First-principles data

compound; symmetry; case; functional; remark; result
germanium-I; -; aluminum in an interstitial position, defect charge of +1; DFT-PBEsol; "from a small supercell, whose images affect the defect strongly; the host's gap nearly or wholly closes in this functional"; isotropic on-site force constant of Al 5.6 eV/Å²
α-cristobalite SiO2(101) with 4.9 single silanols per nm²; -; "etch step (*O)SiF3 + SF4(g) → *OSF3 + SiF4(g) (SF4 breaking the last Si-O back bond; once the site has reacted with 2 HF), 1.63 nm² cell"; RPBE//r2SCAN+rVV10; r2SCAN+rVV10 missed its lab check on barriers; "barrier height ΔE‡ above the adsorbed pre-reaction complex 1.85 eV; ETS (relative to separated reactants) 1.87 eV; Ea,rev (from adsorbed products) 1.50 eV"
a-InGaZnO (In:Ga:Zn = 5:1:6); -; "O atom (bonded to 1 In and 3 Zn; 3.69 Å from the defect) at an O vacancy holding one H (charge -1; as H on metal; the missing O was bonded to 2 In and 2 Zn; nearest metals In at 1.6 Å, In at 1.9 Å, In at 2.5 Å, Zn at 2.5 Å and Zn at 2.8 Å)"; HSE06 on r2SCAN geometries; "such values missed their lab check; a learned potential made the glass; it may ionize in a larger cell; metals trap two of the electrons, and in HSE06 such forms are almost never as stable as charge +1; includes a lasting rearrangement of the glass; the sign means little, as η is near 1"; oxygen-17 quadrupolar coupling C_Q 2.00 MHz
single Pt atom on Se-deficient freestanding monolayer GaSe, one Se atom removed from the top surface; -; -; r2SCAN+rVV10; "this method missed its lab check; the path crosses beside the opening"; "ETS (through-sheet penetration, free atom = 0) -3.71 eV; energy change on moving one Pt atom from the bulk to the transition state for crossing the sheet 2.40 eV"
O₂ interstitial in amorphous Ga₂O₃; -; -; HISS; "a learned potential made the glass; not checked against measurements, and a related check on crystals missed"; "site-to-site standard deviation of the 0/-2 thermodynamic transition level (sites beside voids) 0.25 eV; site-to-site standard deviation of the 0/-1 thermodynamic transition level (sites beside voids) 0.42 eV; site-to-site standard deviation of the -1/-2 thermodynamic transition level (sites beside voids) 0.37 eV"
amorphous InGaZnO4 (cooled at 3 K/ps); -; O atom (bonded to 1 In, 1 Ga and 1 Zn at 1.81 to 2.09 Å), defect-free, quenched sample 1; LAK on r2SCAN geometries; "such values missed their lab check; a learned potential made the glass"; oxygen-17 quadrupolar coupling C_Q 4.63 MHz
H migration (inward) at PtSi(011) (Si termination); -; axes b < a < c, 1.3 H atoms/nm², from its most stable site up to 2.37 Å deep to that 2.37 to 4.73 Å deep, no tunneling; rev-vdW-DF2 + harmonic transition-state theory; "not checked against measurements; a host atom moved far off its site; a lower route may have been missed"; "log10 k (k in s⁻¹) at 200 °C 4.9; log10 k (k in s⁻¹) at 300 °C 6.3; log10 k (k in s⁻¹) at 400 °C 7.3"
4H-silicon carbide; -; titanium in an interstitial position, 4H polytype, charge +1, spin 3/2, about C3v symmetry, nucleus: Ti with 6 C at 2.12 to 2.34 Å and 6 Si at 2.22 to 2.47 Å, part of the defect and with the most spin; DD-PBE0 on HSE06 geometries; -; net spin within the atom's Voronoi cell 1.479 electrons
third transition state in the aqueous cleavage of the Si-N bond of Si(OH)2-NH in the ring Si(OH)2NH(SiH2NH)3 (a cluster model of silicon nitride) by F⁻; -; "3 further explicit waters, etchant at 1 mol/L, associative path; at this point: Si-N breaks and H transfer"; B3LYP-D4/C-PCM; -; "Si–N distance to the leaving group 2.101 Å; imag. freq. (abs. value) 752 cm⁻¹"
monoclinic hafnium oxide; P2₁/c, no. 14; carbon in an interstitial position, lowest-energy configuration for each charge state; DFT (r2SCAN); not checked against measurements; "relaxation volume at charge +2, Fermi level at the top of the valence band 4.9 Å3; relaxation volume in charge state +2 with the Fermi level at the conduction band minimum 6.6 Å3; formation energy shift per percent of tensile biaxial (001) strain, q = +2, at EF = EV -126 meV/%; ∂E_form/∂ε for [100] uniaxial loading with free lateral relaxation, tensile strain positive, charge +2, Fermi energy at the VBM 5 meV/%"
gas-phase reaction e + FeH₂ → FeH + H⁺ + 2e; -; -; B2GP-PLYP-D3(BJ)//ωB97X-D3(BJ); "not checked against measurements; spin-contaminated"; 0 K thermochemical limit for the reaction 16.65 eV
RhTe2; Pa-3; r2SCAN structure; LAK + Boltzmann transport with a constant relaxation time; the same calculation in r2SCAN missed its lab check on Hall coefficients for a constant mean free path; weak-field ordinary Hall coefficient at 295 K -3.19 ×10⁻¹⁰ m³/C
a-Si₃N₄ slab terminated by NH₂ (4.3 nm⁻²) and NH (4.3 nm⁻²); -; "MoCl5 adsorbed on a full inhibitor layer of benzoic acid (bound by PhCOOH + NH2* → C7H5O2* + NH3; 4.3 per nm²), less one molecule per cell,, in-plane cell area 1.16 nm²"; r2SCAN+rVV10; "one patch of a glass that a learned potential made; the slab has a lower form"; "nearest-neighbour distance from the molecule's Cl to inhibitor H 2.75 Å; height of the precursor Mo atom above the topmost heavy atom of the undisturbed layer 1.3 Å; Bader charge of the adsorbate -0.23 e"
N dangling bond (backed by two Si) near the interface of SiO2 on Si3N4 (model 2); -; 5.1 Å into the amorphous Si3N4 from interface 1, Fermi level at the VBM of amorphous Si3N4, against H2 molecules; DFT (r2SCAN); "one site in one model; not checked against measurements"; "formation energy starting from the H-saturated site, charge state q = 0 2.51 eV; formation energy starting from the H-saturated site, charge state q = -1 3.03 eV"
Ir(EtCp)(chd) adsorbed on Ir(211) precovered with 7.7 O per nm²; -; 1.82 nm² cell, chd: 1,3-cyclohexadiene; RPBE//rev-vdW-DF2; "the same calculation in rev-vdW-DF2 missed its lab check on clean surfaces; it binds differently on the clean surface"; change in adsorption energy relative to the clean surface (positive = weaker binding) 1.91 eV
ScAl; Pm-3m, no. 221; F at a vacancy trap on the Al sublattice, F coordination: 1 Al + 4 Sc; PBEsol on rescaled r2SCAN geometries; not checked against measurements; "Eb of interstitial F to the vacancy (no ZPE, Eb > 0 for attraction) 1.28 eV; vacancy trap binding energy for the fluorine interstitial (attraction positive, r2SCAN ZPVE included) 1.27 eV"